Simulation summary

Formula, Space group, Case, Method, Remark, Result, lab value
TaCo3Al2, P4/mmm, -, MACE-MPA-0 (machine-learned potential), -, compression modulus 196 GPa, -
Sc4CoAu2Ga, "R-3m, rhombohedral", -, DFT (PBEsol), -, C33 192.5 GPa; C44 34.34 GPa; Poisson's ratio (Hill) 0.348; longitudinal sound speed in the polycrystalline material 4.441 km/s; transverse wave speed c_T in a polycrystalline solid 2.143 km/s; Θ_D (elastic) 274.8 K, -
YCuSTe, "R-3m, rhombohedral", -, PET-OMat-S (machine-learned potential), without LO-TO splitting, maximum zone-center phonon frequency (no LO-TO splitting) 288 cm⁻¹, -
W2NbGe2, "P4/mbm, tetragonal", on the lattice of Hf2NbGe2, r2SCAN meta-GGA, -, average nearest-neighbor distance ⟨d_NN⟩ 2.683 Å; W-site bond length averaged over the 6 nearest neighbours 2.747 Å, -
Cu4Zn5, I4/mmm, -, r2SCAN meta-GGA, -, formation energy from the elements -0.08 eV/atom, -
Sc6ZrNb, Pmm2, -, SOGGA11, doubtful: it includes the strain energy of another functional's geometry, formation energy from the elements 0.07 eV/atom, -
Co6HfZrTiSi6, "Fmm2, orthorhombic", -, HSE06 hybrid DFT, -, atomic volume 12.8 A^3/atom, -
SrAuP, "P6_3/mmc, hexagonal", -, TPSS, -, atomic volume 23.3 A^3/atom, -
BaVO3, "Pm-3m, cubic", +3% uniaxial strain along [111], WC, -, DOS within ~0.2 eV of E_F 0.355 states/eV per atom; E_strain 10.47 meV per atom; tension-positive uniaxial stress 9.326 GPa, -
YIn4, "P2_1/m, monoclinic", -, HSEsol, -, DOS within ~0.2 eV of E_F 0.349 states/eV per atom, -
Al6P4SbAs, "C222, orthorhombic", -, DFT (PBEsol), -, reciprocal of the direction-averaged inverse hole effective mass 0.311 m₀; G_Hill 40.79 GPa; polycrystalline Young's modulus (Hill) 104.1 GPa; Poisson's ratio (Hill) 0.276; calculated Vickers hardness (empirical relation) 6.159 GPa, -
Cd3MnS3Se, "P4/mmm, tetragonal", -, PET-OMat-S (machine-learned potential), not the ground state, lowest optical phonon frequency at Γ (imaginary shown as negative) -81.01 cm⁻¹, -
Hf2ZrMo3N6, "P-62m, hexagonal", -, HSE06 hybrid DFT, -, calculated band gap E_g 0.00 eV, -
CoNi5S8, "F-43m, cubic", "+2.4% uniaxial strain along [110], other dimensions held", WC, -, calculated band gap E_g 0.00 eV, -
Y3AgPd2Si2Ge, Amm2, +3% uniaxial strain along [100], SevenNet-0 (machine-learned potential), -, E_strain 4.782 meV per atom; tension-positive uniaxial stress 2.638 GPa, -
Zn2SiO4, I-42d, -1% uniaxial strain along [001], DFT-LDA, -, calculated smallest valence-to-conduction band gap at the same k-point 2.968 eV, "unstrained Zn2SiO4 (willemite, R-3): band gap 5.4 eV"